First-principles data

DFT-r2SCAN gives A15 V3Rh a unscreened plasma energy of free electrons of 3.76 eV, a lowest plasmon of 10.89 eV, a plasmonic quality −ε1/ε2 at 633 nm of 0.36, a sunlight absorbed by an opaque piece of 32 %, a daylight through a 10 nm film of 12 % and a mean interband ε2 from 800 to 2500 nm of 70.